Simulation summary

When the band of the scissor of CH2 bonded to C and N (mixed with the antisymmetric deformation of CH3 bonded to C; one mode per cell) at the reacting site after the step O-H* + SiMe3(NEt2) → O-SiMe2(NEt2)* + CH4 on a-SiO$_{2}$ surface at a coverage of 4.1 OH/nm² (1.5 nm² cell) is calculated with rev-vdW-DF2 (remark: not checked against measurements; one small patch, and a learned potential made the glass; the product may have lower forms), the IR intensity per cell with the field normal to the surface is 0.2 km/mol. We ran DFT (r2SCAN) on Na_i in amorphous Ru$_{50}$Zr$_{50}$ (relaxed from the largest voids, mean over sites) (remark: a learned potential made the glass) and found that its Bader partial charge of sodium at rest, not at the saddle point is 0.70 e, its volume assigned to sodium at rest by Bader partitioning of the charge density is 7.6 Å3, its Na magnetic moment at the energy minimum is 0 Bohr magnetons and its nearest-neighbor distance of Na in the relaxed structure is 2.71 Å.